First-principles data

GGA-PBEsol run on tetragonal Ni4AgCuSn2 [P4/mmm, tetragonal], +1% axial strain in the [100] direction finished: unit-cell edge length c = 6.175 Å, mass density = 9.916 g/cm3, mean distance to the closest neighbouring atom = 2.573 Å, shortest bond length from Ag to its first coordination sphere = 2.648 Å, longest Ag bond length in the first coordination shell = 3.088 Å, mean lateral strain ε_lat = -0.492 %